Computed values

r2SCAN+rVV10 run on polar orthorhombic ZrO2 (space group Pca2_1) with 12.5% of the cations replaced by La and 6.25% by W, 0 GPa, one Zr26La4W2O64 quasirandom supercell, spatially uniform +P to −P switching, tetragonal pathway (remark: not checked against measurements; the path passes a structure below both polar states; probably an upper bound; the tetragonal structure is distorted) finished: switching barrier = 7.1 meV per formula unit